When MgRuIn (Amm2) (-3.6% biaxial strain in the (001) plane) is calculated with GGA-PBEsol (remark: doubtful: the average over energy may be far from the value at the Fermi level itself, and can even change the other way), the electronic density of states near the Fermi level (within about 0.2 eV) is 0.480 states/eV per atom.
When tetragonal YbNi₂As₂ (I4/mmm) (-1% isotropic strain within the (100) plane) is calculated with r²SCAN, the ρ_calc is 9.327 g/cm³, the mean distance to the closest neighbouring atom is 2.476 Å, the shortest Ni–X distance (X in the first shell) is 2.320 Å, the maximum first-shell bond length around nickel is 2.330 Å and the strain perpendicular to the (100) plane is 0.681 %.
We ran PET-OMat-S (machine-learned potential) on tetragonal Hf₂FeAl (P4/mmm) and found that its volume is 17.3 Å3/atom.
We ran r2SCAN+rVV10 on monoclinic SrAuSe₂ (C2/m) (remark: doubtful: the cells may differ in a second way, such as a distortion that only some of them made, so their differences needn't come from the stated change) and found that its electronic density of states near the Fermi level (within about 0.2 eV) is 0.859 states/eV per atom and its avg. Fermi velocity vF is 2.494 10⁵ m/s.
We ran r²SCAN on rhombohedral HgCd₃S₃Te (R3m) and found that its ρ_calc is 5.684 g/cm³, its mean distance to the closest neighbouring atom is 2.585 Å, its length of lattice vector a is 4.280 Å, its c-axis lattice parameter is 42.08 Å and its average distance from the Cd site to its 4 nearest neighbors is 2.601 Å.
When Li2CuAsS4 (I-42m) is calculated with MACE-MPA-0 (machine-learned potential), the elastic stiffness constant C44 is 20.46 GPa, the polycrystalline Poisson's ratio ν (Hill average) is 0.303, the speed of sound (longitudinal, polycrystalline) is 4.619 km s⁻¹, the polycrystalline shear wave velocity is 2.457 km s⁻¹ and the Debye temperature from elastic constants is 301.4 K.
We ran r²SCAN on tetragonal RbGeO (I4/mmm) and found that its volume is 26.5 Å3/atom.
When rhombohedral MnCo (R3̄m) is calculated with r2SCAN+SOC (remark: not the ground state; doubtful), the electronic density of states near the Fermi level (within about 0.2 eV) is 1.640 states/eV per atom.
We ran r²SCAN on tetragonal AgCu₂SbSe₄ (I4̄2m) and found that its volume is 24.2 Å3/atom.
When Pb2FeTaO6 (P4/mmm) is calculated with r²SCAN (remark: not the ground state), the power reflection coefficient at 589 nm is 22.76 %, the n at 589 nm is 2.824, the k (589 nm) is 0.045, the n at 193 nm is 2.064 and the k (193 nm) is 1.933.
When tetragonal Ca₃Ag₂Sn (P4/mmm) is calculated with revTPSS (remark: doubtful: it includes the strain energy of another functional's geometry), the formation enthalpy is -0.39 eV atom⁻¹.
We ran r2SCAN+rVV10 on InNF (C2/m) and found that its orientationally averaged effective hole mass (harmonic average) is 1.340 m0.
When rhombohedral NaBe₄Sb₃ (R3̄m) is calculated with SevenNet-l3i5 (machine-learned potential), the volume is 20.2 Å3/atom.
We ran PBE0-1/3 on tetragonal BeCN₂ (I4̄2d) and found that its volume is 9.4 Å3/atom.
We ran r²SCAN on orthorhombic Sc₂IrCoGa₄ (Amm2) (-2% isotropic strain within the (001) plane) and found that its electronic density of states near the Fermi level (within about 0.2 eV) is 0.668 states/eV per atom, its strain energy is 9.593 meV/atom and its mean biaxial stress (tension positive) is -4.634 GPa.
When monoclinic Ga₂As₂Se₃Te₃ (P2/m) is calculated with r2SCAN+D3(BJ), the electronic density of states near the Fermi level (within about 0.2 eV) is 0.270 states/eV per atom, the VRH shear modulus G is 21.25 GPa, the Hill Young's modulus EH is 53.36 GPa, the polycrystalline Poisson's ratio ν (Hill average) is 0.256, the speed of sound (longitudinal, polycrystalline) is 3.265 km s⁻¹ and the polycrystalline shear wave velocity is 1.871 km s⁻¹.